Simulation summary

Q: What does HSE give for BiLi$_2$Se$_6$Ta (#148)?
A: The theoretical energy band gap is 0.0 eV.

Q: What does mTASK give for Sr2CrNbO6 (C2/m) (spins alternating (010) planes)?
A: The net magnetic moment μ is 0.0 μB per atom.

Task: estimate the SevenNet-0 (machine-learned potential) result for MnWP2 (P63/mmc).
Answer: wavenumber of the lowest-lying optical phonon at the Brillouin zone centre (negative if imaginary) 60.59 cm⁻¹

Task: estimate the HSE06@PBE result for LiNaTa2O6 (Amm2).
Answer: theoretical energy band gap 4.4 eV

Task: estimate the PET-OMat-S (machine-learned potential) result for Nb$_2$RuTi$_3$ (#194).
Answer: wavenumber of the lowest-lying optical phonon at the Brillouin zone centre (negative if imaginary) 117.9 cm⁻¹

Q: What does PBEsol+DMFT give for Fe$_2$Se$_6$Sr (#162) (at 0.5 GPa)?
A: The long-time d-shell moment in the paramagnet (maximum over sites) is 1.303 Bohr magnetons, the instantaneous d-shell moment (maximum over sites) is 2.090 Bohr magnetons and the mass enhancement factor is 2.476.

Task: estimate the vdW-DF-C09 result for ordered Ga$_{0.2}$Al$_{0.8}$Sb (#119).
Answer: effective mass of electrons 0.11 m_0

Q: What does r²SCAN give for Lu2Cr2C3 (C2/m)?
A: The d$_{min}$(Lu–first shell) is 2.369 Å and the maximum first-shell Lu–neighbour separation r$_{max}$ is 2.540 Å.

Q: What does GGA-PBEsol give for NbNi$_2$V$_3$ (#123)?
A: The density is 7.774 g/cm3, the average nearest-neighbor distance is 2.528 Å, the unit-cell parameter a is 3.085 Å, the unit cell dimension c is 8.150 Å and the average distance from the Ni site to its 14 nearest neighbors is 2.710 Å.

Task: estimate the SevenNet-l3i5 (machine-learned potential) result for NiV2Ge2 (C2/m).
Answer: polycrystalline shear modulus in the Voigt-Reuss-Hill approximation 36.77 GPa, isotropic Young's modulus in the Voigt–Reuss–Hill (VRH) scheme 101.8 GPa, ν$_H$ 0.385, speed of sound (longitudinal, polycrystalline) 5.155 km s⁻¹, v$_t$ (polycrystal) 2.229 km s⁻¹ and Debye temperature (elastic) 313.1 K

Q: What does WC give for BrClO$_2$Rb$_6$ (#65) (lattice fixed to that of K$_6$O$_2$ClBr)?
A: The theoretical energy band gap is 0.7 eV.

Q: What does r²SCAN give for a sheet of GeBiSbS4?
A: The theoretical energy band gap is 0.8 eV.